{"formula": "orthorhombic Mg₃Ga₁₃", "sg": "Amm2", "xc": "r2SCAN", "plasma frequency [eV]": 6.92, "rms Fermi velocity [×10⁵ m/s]": 9.72, "resistivity times mean free path [×10⁻¹⁶ Ω m²]": 10.7, "lowest plasma frequency [eV]": 6.75, "highest plasma frequency [eV]": 7.05, "resistivity times mean free path along best axis [×10⁻¹⁶ Ω m²]": 10.5}
{"formula": "trigonal BaSrAu₂P₂", "sg": "P3̄m1", "xc": "r2SCAN", "plasma frequency [eV]": 1.02, "rms Fermi velocity [×10⁵ m/s]": 3.56, "resistivity times mean free path [×10⁻¹⁶ Ω m²]": 205, "lowest plasma frequency [eV]": 0.41, "highest plasma frequency [eV]": 1.22, "resistivity times mean free path along best axis [×10⁻¹⁶ Ω m²]": 151}